N12-SX run on K2Li2HfSe4 in C2/m, (010) surface, 8.0 Å film finished: ionization potential = 4.7 eV